Computed values

r2SCAN+rVV10 run on SnCuNi2 [#139], -1% biaxial strain in the (001) plane finished: density of states N(E) averaged over approximately E_F ± 0.2 eV = 0.499 states/eV per atom, Fermi velocity averaged over the Fermi surface = 5.594 10⁵ m/s, strain-induced change in total energy = 0.261 meV atom⁻¹, mean in-plane stress σ_∥ (positive = tensile) = -1.081 GPa